DFT results

With r2SCAN, we obtain for full-Heusler Fe2TiGe [Fm-3m] a hole conductivity effective mass (directional harmonic mean) of 0.384 m_e.
With vdW-DF2, we obtain for LiLa2AuO2S2 [P-4m2] a hole conductivity effective mass (directional harmonic mean) of 0.740 m_e.
Calculations on TiSnS4 [P-4m2] (periodic 2/2 multilayer) with LDA (remark: doubtful: the gap is so narrow that the bands may be inverted) yield a hole conductivity effective mass (directional harmonic mean) of 0.460 m_e.
Calculations on Bi2TaNbO8 [P2] (periodic 1/1 multilayer) with r2SCAN yield a hole conductivity effective mass (directional harmonic mean) of 0.865 m_e.
Calculations on YS2 (yttrium disulfide) [Immm] with r2SCAN yield a hole conductivity effective mass (directional harmonic mean) of 0.508 m_e and a median of the energy distribution of optical transitions of 5.998 eV.
With r2SCAN+D3(BJ), we obtain for InHSe [P-1] a hole conductivity effective mass (directional harmonic mean) of 2.034 m_e.
Calculations on K2AlInSb2 [Cm] (periodic 3/3 multilayer) with HSE06 yield a hole conductivity effective mass (directional harmonic mean) of 0.458 m_e.
Calculations on Mo3WTe4Se4 [Pm] with r2SCAN+D3(BJ) yield a hole conductivity effective mass (directional harmonic mean) of 1.159 m_e.
With optB88-vdW, we obtain for CdHgMg4S2Te3Se [Cm] (2 + 2 superlattice) a hole conductivity effective mass (directional harmonic mean) of 0.291 m_e.
Calculations on BaSr2TeSeS [P1] (periodic 1/1 multilayer) with mBJ yield a hole conductivity effective mass (directional harmonic mean) of 0.637 m_e.
Calculations on MgMnW2O8 [P2] (periodic 1/1 multilayer) with HSE06 (remark: not the ground state; doubtful) yield a hole conductivity effective mass (directional harmonic mean) of 2.225 m_e.
Calculations on FrKAg2Te2 [P-3m1] with HSE06 yield a hole conductivity effective mass (directional harmonic mean) of 0.213 m_e.
Calculations on Y2CSe [R3m] with SCAN yield a hole conductivity effective mass (directional harmonic mean) of 0.591 m_e.
Calculations on SiGeS2Se2 [C2/m] (1 + 1 superlattice) with SCAN+rVV10 yield a hole conductivity effective mass (directional harmonic mean) of 1.435 m_e.
With r2SCAN, we obtain for CsAg2IBrCl [Amm2] (periodic 1/1 multilayer) a hole conductivity effective mass (directional harmonic mean) of 1.190 m_e.
With PBEsol, we obtain for Ag2ScInS4 [P2221] (periodic 2/2 multilayer) a hole conductivity effective mass (directional harmonic mean) of 1.793 m_e.